Calculated properties

[r2SCAN+rVV10] Sc-substituted Pbca Hf0.5Zr0.5O2 (antipolar orthorhombic), Sc/(all cations) = 6.25%, compensating O vacancy site fraction = 1.56%, εxx = εyy = 0% referred to the polar phase's (111) plane, this phase's own lowest-energy orientation, one SQS realization, Hf15Zr15Sc2O63: effective CN of Sc = 6.3, mean bond distance of Sc to its bonded neighbours = 2.143 Å, effective CN of Hf = 6.8, mean bond distance of Hf to its bonded neighbours = 2.133 Å, effective CN of Zr = 6.7, mean bond distance of Zr to its bonded neighbours = 2.146 Å
[r2SCAN+rVV10] Sc-doped tetragonal (P42/nmc) ZrO2 with Sc on 6.25% of cation sites and compensating vacancies on 1.56% of O sites, εxx = εyy = +3% referred to the polar phase's (111) plane, this phase's own lowest-energy orientation, one SQS realization, Zr30Sc2O63 (remark: the tetragonal cell is distorted, and is tetragonal only on average): effective CN of Sc = 5.7, mean bond distance of Sc to its bonded neighbours = 2.111 Å, effective CN of Zr = 6.5, mean bond distance of Zr to its bonded neighbours = 2.148 Å, effective CN of O = 3.3, mean bond distance of O to its bonded neighbours = 2.147 Å